At the harmonic transition-state theory on rev-vdW-DF2 level, the reaction of Al(CH3CH(CH2)CH3)3I* with ScI2* to give Al(CH3CH(CH2)CH3)2I* and Sc(CH3CH(CH2)CH3)I2* on the Al/Sc-terminated (111) surface of Al3Sc (remark: this method missed its lab check on barriers; an adsorbate has partly split; the saddle is only one stage's, and another may be higher; the barrier may be too low, as DFT didn't follow the whole path; DFT didn't follow the whole path) shows a log10 k_fwd (s⁻¹ per site, unit coverages) at 200 °C of 9.8, a log10 k_fwd (s⁻¹ per site, unit coverages) at 300 °C of 10.2, a log10 k_fwd (s⁻¹ per site, unit coverages) at 400 °C of 10.6 and a lg(k_rev/s⁻¹) at 300 °C, site-normalised, unit coverages of 2.3.
According to harmonic transition-state theory on rev-vdW-DF2, the reaction Si(CH3)2(N(C(CH3)(NCH(CH3)2))(CH(CH3)2))* → Si(CH3)(N(C(CH3)(NCH(CH3)2))(CH(CH3)2))* + CH3* on Cu(111) (remark: this method missed its lab check on barriers; a lower path, on which other bonds change too, may exist; the barrier may be too low, as DFT didn't follow the whole path) has a log10(kf/s⁻¹) at 200 °C of -2.6, a log10(kf/s⁻¹) at 300 °C of 0.1, a log10(kf/s⁻¹) at 400 °C of 2.1 and a lg(k_rev/s⁻¹) at 300 °C, site-normalised, unit coverages of 5.3.
According to harmonic transition-state theory on optB88-vdW//rev-vdW-DF2, Ti(NH)Cl* dissociation into TiCl* and NH* on the N/Ti-terminated TiN(100) surface (remark: the same calculation in rev-vdW-DF2 missed its lab check on barriers; the saddle has no imaginary mode on a rigid slab) has a log10(kf/s⁻¹) at 200 °C of -14.8, a log10(kf/s⁻¹) at 300 °C of -10.0, a log10(kf/s⁻¹) at 400 °C of -6.6 and a lg(k_rev/s⁻¹) at 300 °C, site-normalised, unit coverages of 10.5.
According to harmonic transition-state theory on optB88-vdW//rev-vdW-DF2, the reaction Mo((CH3)3CN)2(CH3NCH2)(N(CH3)2)* → Mo((CH3)3CN)2(N(CH3)2)* + CH3NCH2* on Mo/N-terminated β-Mo2N(001) (remark: the same calculation in rev-vdW-DF2 missed its lab check on barriers; the program warned about an electronic state; no saddle, and the path may rise further) has a log10(kf/s⁻¹) at 200 °C of 11.5, a log10(kf/s⁻¹) at 300 °C of 11.7, a log10(kf/s⁻¹) at 400 °C of 11.9 and a lg(k_rev/s⁻¹) at 300 °C, site-normalised, unit coverages of 4.7.
At the harmonic transition-state theory on r2SCAN+rVV10//rev-vdW-DF2 level, the elementary step SiBr4* → SiBr3* + Br* on Si-terminated MoSi2(10-11) (hexagonal phase) (remark: the same calculation in rev-vdW-DF2 missed its lab check on barriers; the surface itself rearranges) shows a log10(kf/s⁻¹) at 200 °C of 5.9, a log10(kf/s⁻¹) at 300 °C of 7.1, a log10(kf/s⁻¹) at 400 °C of 8.0, a lg(k_rev/s⁻¹) at 300 °C, site-normalised, unit coverages of -3.6 and a log10 γ at 300 °C, γ = reaction probability per gas-surface collision of -5.1.
At the harmonic transition-state theory on RPBE//rev-vdW-DF2 level, the elementary step AlH(CH3)F* + * → Al(CH3)F* + H* on RuAl(100) with Al termination shows a log10(kf/s⁻¹) at 200 °C of 4.1, a log10(kf/s⁻¹) at 300 °C of 5.8, a log10(kf/s⁻¹) at 400 °C of 7.0, a lg(k_rev/s⁻¹) at 300 °C, site-normalised, unit coverages of 11.3 and a log10 γ at 300 °C, γ = reaction probability per gas-surface collision of 0.0.
At the harmonic transition-state theory on optB88-vdW//rev-vdW-DF2 level, the reaction CCHCHC* → CHCHC* + C* on Ir(211) (remark: the same calculation in rev-vdW-DF2 missed its lab check on barriers; a much lower path may exist) shows a log10(kf/s⁻¹) at 200 °C of 0.6, a log10(kf/s⁻¹) at 300 °C of 2.8, a log10(kf/s⁻¹) at 400 °C of 4.3 and a lg(k_rev/s⁻¹) at 300 °C, site-normalised, unit coverages of -0.7.
At the harmonic transition-state theory on RPBE//rev-vdW-DF2 level, the TaN(10-11) surface reaction Ta(NH)F* → Ta(NH)* + F* (ε phase, N-terminated slab) shows a log10(kf/s⁻¹) at 200 °C of -0.2, a log10(kf/s⁻¹) at 300 °C of 2.0, a log10(kf/s⁻¹) at 400 °C of 3.5 and a lg(k_rev/s⁻¹) at 300 °C, site-normalised, unit coverages of 6.4.
At the harmonic transition-state theory on RPBE//rev-vdW-DF2 level, CH3O(a) → CH3(a) + O(a) on the W(110) facet shows a log10(kf/s⁻¹) at 200 °C of 3.1, a log10(kf/s⁻¹) at 300 °C of 5.0, a log10(kf/s⁻¹) at 400 °C of 6.3 and a lg(k_rev/s⁻¹) at 300 °C, site-normalised, unit coverages of -9.2.
At the harmonic transition-state theory on optB88-vdW//rev-vdW-DF2 level, the reaction CH3C(CH)CH3* → CH3C(C)CH3* + H* on Ru(10-15) (remark: the same calculation in rev-vdW-DF2 missed its lab check on barriers) shows a log10(kf/s⁻¹) at 200 °C of 10.7, a log10(kf/s⁻¹) at 300 °C of 11.1, a log10(kf/s⁻¹) at 400 °C of 11.4 and a lg(k_rev/s⁻¹) at 300 °C, site-normalised, unit coverages of 6.5.
According to harmonic transition-state theory on RPBE//rev-vdW-DF2, the decomposition of adsorbed NO to adsorbed atomic N and O on silicon-terminated PtSi(011) (b < a < c axis convention) has a log10(kf/s⁻¹) at 200 °C of 8.3, a log10(kf/s⁻¹) at 300 °C of 9.1 and a log10(kf/s⁻¹) at 400 °C of 9.8.
At the harmonic transition-state theory on rev-vdW-DF2 level, the surface step CH3CH2CH2C(ads) → CH3CH2CHC(ads) + H(ads) on CsCl-structured RuSi(110) with mixed Ru/Si termination (remark: this method missed its lab check on barriers) shows a log10(kf/s⁻¹) at 200 °C of 10.4, a log10(kf/s⁻¹) at 300 °C of 10.8, a log10(kf/s⁻¹) at 400 °C of 11.1 and a lg(k_rev/s⁻¹) at 300 °C, site-normalised, unit coverages of 9.2.
At the harmonic transition-state theory on r2SCAN+rVV10//rev-vdW-DF2 level, AlH2(a) → AlH(a) + H(a) on the Rh(111) facet (remark: the same calculation in rev-vdW-DF2 missed its lab check on barriers; a bond is so stretched that an adsorbate may be little more than its pieces; the slab's lower magnetic state isn't used) shows a log10(kf/s⁻¹) at 200 °C of 13.0, a log10(kf/s⁻¹) at 300 °C of 13.0 and a log10(kf/s⁻¹) at 400 °C of 13.1.
According to harmonic transition-state theory on optB88-vdW//rev-vdW-DF2, MoCl5(a) → MoCl4(a) + Cl(a) on the Mo(321) facet (remark: the same calculation in rev-vdW-DF2 missed its lab check on barriers; the saddle has no imaginary mode on a rigid slab; it probably has a faster way to split; the saddle is mainly another motion than the bond's breaking; further bonds break past the saddle) has a log10(kf/s⁻¹) at 200 °C of 12.3, a log10(kf/s⁻¹) at 300 °C of 12.3, a log10(kf/s⁻¹) at 400 °C of 12.3, a lg(k_rev/s⁻¹) at 300 °C, site-normalised, unit coverages of 0.7 and a log10 γ at 300 °C, γ = reaction probability per gas-surface collision of 0.0.
At the harmonic transition-state theory on optB88-vdW//rev-vdW-DF2 level, the reaction CH2OH* → CH2* + OH* on Al/Ir-terminated IrAl(110) (remark: the same calculation in rev-vdW-DF2 missed its lab check on barriers) shows a log10(kf/s⁻¹) at 200 °C of 9.3, a log10(kf/s⁻¹) at 300 °C of 10.0, a log10(kf/s⁻¹) at 400 °C of 10.5 and a lg(k_rev/s⁻¹) at 300 °C, site-normalised, unit coverages of 6.7.
According to harmonic transition-state theory on optB88-vdW//rev-vdW-DF2, the reaction SiIOCH(CH3)2* → CH3CH(CH3)O* + SiI* on Si-terminated C54-TiSi2(111) (remark: the same calculation in rev-vdW-DF2 missed its lab check on barriers) has a log10(kf/s⁻¹) at 200 °C of 4.4, a log10(kf/s⁻¹) at 300 °C of 5.7, a log10(kf/s⁻¹) at 400 °C of 6.6 and a lg(k_rev/s⁻¹) at 300 °C, site-normalised, unit coverages of 8.3.